Simulation summary

## CoNiB (Aem2)
PBEsol results
theoretical electronic band gap: 0.00 eV

## magnesium neodymium nickel phosphide (MgNdNi2P2) (P-3m1)
PBEsol results
theoretical electronic band gap: 0.00 eV

## indium(III) antimonide (Cmcm)
OFR2 results
theoretical electronic band gap: 0.00 eV
measured: InSb (ZnS type, F-43m): band gap 0.17 eV (298 K)

## WCl6 (R-3), at 6 GPa
HSE06+D3 results
theoretical electronic band gap: 2.21 eV